Simulation summary

With r²SCAN+rVV10, we obtain for cubic Sr2MnTiO6 (#225) a magnetization of 0.00 T. With hybrid DFT (HSE06), we obtain for monoclinic Mg10Ni5Sc4O21 (#12) (remark: the magnetic order is undecided) a magnetization of 0.17 T and an energy by which FM order is favored over the best competing order of -31 meV per magnetic atom. With DFT (r2SCAN), we obtain for GeRuO4 (Cmmm) a magnetization of 0.00 T. With r²SCAN-L, we obtain for monoclinic Mg4Ta6Mo6Ge2C9 (#12) a magnetization of 0.00 T and an abs((N_↑ − N_↓)/(N_↑ + N_↓)) at EF of 0.00 %.